First-principles data

[r2SCAN] amorphous In-Zn oxide (In:Zn = 1:5), Zn atom (bonded to 4 O; 3.69 Å from the defect) at interstitial H (charge -1; as a hydroxyl; nearest metals Zn at 2.4 Å, Zn at 2.4 Å, Zn at 2.6 Å, Zn at 2.8 Å and In at 2.9 Å) (remark: such values missed their lab check; a learned potential made the glass; it may ionize in a larger cell; metals trap two of the electrons, and in HSE06 such forms are almost never as stable as charge +1; the sign means little, as η is near 1): quadrupole coupling C_Q of ⁶⁷Zn = -18.1 MHz, field-gradient asymmetry η = 0.94
[r²SCAN+rVV10] Ge(111) with one H bonded to every outermost Ge atom, etch step I(g) → I (on the site's own Ge), with none of the surface's bonds parted (the first reaction of I• near the Ge-Ge back bond of (*Ge)3GeI), 1.25 nm² surface cell (remark: its electronic state is in doubt; the saddle may be that of another motion): Ge-I distance at the transition state (a bond that the reaction forms) = 3.09 Å, lower bound on the transition state's imaginary frequency = 29 cm-1
[r²SCAN+rVV10//rev-vdW-DF2] decomposition of surface-bound MoO2F2 to surface-bound MoOF2 and O on Mo(110) with 10.7 coadsorbed CO per nm², surface cell area 1.12 nm² (remark: the same calculation in rev-vdW-DF2 missed its lab check on clean surfaces' barriers; the layer rearranges into a higher form than its reference, and a lower one may exist): activation barrier from the adsorbed reactant = 1.29 eV
[LC-ωPBE-D3(BJ)/SMD//B3LYP-D4] aqueous OH⁻ attack on the Si-H bond of SiH2(SiH3)-H, a cluster model of silicon, in the presence of N(CH3)4⁺, extra explicit H2O: 3, etchant: 1 mol/L, preassociated, mechanism: associative (remark: this method missed its lab check): Gibbs energy of the reactant complex relative to the separated reactants (25 °C) = 25.5 kJ/mol, Gibbs energy of the first transition state relative to the separated reactants (Si-O forms, 25 °C) = 51.4 kJ/mol, Gibbs energy of the intermediate relative to the separated reactants (adduct, 25 °C) = 36.7 kJ/mol, Gibbs energy of the second transition state relative to the separated reactants (Si-H breaks and H transfer, 25 °C) = 65.3 kJ/mol, Gibbs energy of the product complex relative to the separated reactants (25 °C) = -53.5 kJ/mol
[DD-r²SCAN + one-dimensional multiphonon theory with HSE06 coupling] zinc-blende GaAs in F-43m, vacancy of As next to interstitial H, net spin 0 μB at charge +2 and 1 μB at charge +1, in a metastable form at charge +1 (remark: one charge is never the lowest (negative U); from an extrapolated curve; such values missed their lab check badly, and real capture can be far faster): direct multiphonon capture cross-section at 300 K (hole capture at charge +1) = 6.3e-16 cm²
[r2SCAN] glassy Ga2O3, Ga atom (bonded to 5 O at 1.88 to 2.00 Å) (the lower in coupling of 2 such), melt-quench model no. 5, without defects (remark: such values missed their lab check; a learned potential made the glass): quadrupole coupling C_Q of ⁷¹Ga = 19.6 MHz, field-gradient asymmetry η = 0.41
[LDA] antipolar orthorhombic (Pbca) ZrO2 with S on 1.56% of the anion sites, supercell of Zr32O63S, σ_ij = 0 for all components (remark: not checked against measurements): energy relative to the polar Pca21 phase = -15.3 meV per formula unit
[HSE06 on r²SCAN geometries] amorphous InGaZnO4 (cooled at 3 K/ps), hydroxyl's O at interstitial H (charge +1) (remark: such values missed their lab check; a learned potential made the glass; some sites include a lasting rearrangement of the glass): size of the quadrupole coupling C_Q of ¹⁷O (mean over 33 sites) = 5.42 MHz, size of the quadrupole coupling C_Q of ¹⁷O (lowest of 33 sites) = 2.72 MHz, size of the quadrupole coupling C_Q of ¹⁷O (highest of 33 sites) = 7.55 MHz, scatter (1σ) of the size of the quadrupole coupling C_Q of ¹⁷O (over 33 sites) = 1.16 MHz, size of the quadrupole coupling C_Q of ¹⁷O (mean over the 3 sites where it's bonded to 2 In) = 6.04 MHz, size of the quadrupole coupling C_Q of ¹⁷O (mean over the 5 sites where it's bonded to 2 In and 1 Zn) = 5.62 MHz
[PBEsol] Rh in Fm-3m, random distribution of Ar on the Rh sublattice, 2.9 for every 100 atomic sites of the perfect crystal: density = 12.3 g/cm³, volume change from the perfect crystal with as many sites (uncertain by 0.5 points or more) = 1.4 %
[HSE06] ordered Hf0.5Zr0.5O2 in Pc, C_O–Sc_Hf complex, polar orthorhombic phase, Hf and Zr in alternate (001) planes, charge 0, spin 1/2, on the O site with 2 Hf and 1 Zr at a mean 2.11 Å, about C1 symmetry, nucleus: Hf with 6 O at 2.09 to 2.39 Å and 1 C at 2.23 Å, 2.23 Å from the atom with the most spin (remark: this charge is never the stable one; the isotropic part lacks core polarization): principal ¹⁷⁷Hf hyperfine value (smallest in size) = 194 MHz, principal ¹⁷⁷Hf hyperfine value (middle in size) = 195 MHz, principal ¹⁷⁷Hf hyperfine value (largest in size) = 244 MHz
[HSE06] an O vacancy with added H near the interface of Al2SiO5 on GaN(0001), 1.1 Å into the amorphous Al2SiO5 from interface 2, the N face, (000-1), of GaN against Al2SiO5 (remark: one site in one model; a lower structure may be missing; the passivant doesn't stay bonded at the defect; includes a wider rearrangement of the stack; its depth differs with its charge; not checked against measurements): binding energy (positive if bound) relative to interstitial H 2.8 Å into the amorphous Al2SiO5 (Fermi level at the VBM of GaN) = -0.13 eV, binding energy (positive if bound) relative to interstitial H 2.8 Å into the amorphous Al2SiO5 (Fermi level at mid-gap of GaN) = -0.13 eV
[r²SCAN+rVV10] Ir(111)-supported Ni6 cluster, minimum-energy piled-up or vertical arrangement: shortest Ni-Ni distance within the cluster = 2.23 Å, shortest distance to a surface Ir atom = 2.43 Å, net Bader charge on the cluster = 1.03 e, net Hirshfeld spin moment on the cluster = 5.8 μB, adhesion energy against the free cluster frozen in this shape (positive if bound) = 12.84 eV
[r²SCAN+rVV10] layered hexagonal (held flat) GaN with Sr on 4.17% of the cation sites and Sn on 4.17% of the cation sites, stress-free, one quasi-random Ga44Sr2Sn2N48 cell: effective coordination number of N = 3.4, mean bond length of N = 1.954 Å
[PBEsol on HSE06 geometries] alpha-quartz SiO2 in P3_221, Zr_Si–Na_i complex, charge 0, spin 1/2, about C1 symmetry, nucleus: Si with 4 O at 1.58 to 1.63 Å, 3.32 Å from the atom with the most spin (remark: this charge is never the stable one): net spin on the atom (in its Voronoi cell) = 0.002 electrons
[DD-PBE0 on HSE06 geometries] cubic Y2O3 in Ia-3, Hf on Y's site next to N on O's site, charge -1, spin 1/2, on the Y site with 6 O at a mean 2.28 Å, about C1 symmetry, nucleus: O with 4 Y at 2.21 to 2.28 Å, 4.15 Å from the atom with the most spin: isotropic ¹⁷O hyperfine coupling a = -15.4 MHz, axial ¹⁷O hyperfine coupling b (A∥ = a + 2b) = -3.40 MHz, quadrupole coupling eQVzz/h of ¹⁷O = -0.86 MHz, net spin on the atom (in its Voronoi cell) = 0.066 electrons
[r²SCAN+rVV10] H-terminated Ge(001)-(2×1), reaction GeH3(g) + H* → GeH4(g) (abstraction by a radical) at a surface Sn atom next to Ge, 2.56 nm² surface cell (remark: this method missed its lab check on barriers; no saddle was found): activation barrier (from the start of the path) = 0.00 eV, overall barrier (largest rise from any state to a later one, desorption included) = 0.16 eV